First-principles data

hydroxylated hexagonal La2O3(0001), with 10.0 OH per nm², Al atom (in C4H10Al; bonded to 2 C, and to 2 O of the surface) of the adsorbed product of the step O-H* + AlEt3 → O-AlEt2* + C2H6, coverage 0.83 per nm² by r²SCAN on r²SCAN+rVV10 geometries (remark: one of several forms of this termination; the surface is metastable, as it has a lower form; the product may have lower forms; a little less sure, as it converged slowly) => Al Bader charge (core-hole state, incl. hole charge) 2.56 e, gain in QTAIM electron population of the adsorbate due to the core hole (exaggerates the charge transfer) 0.29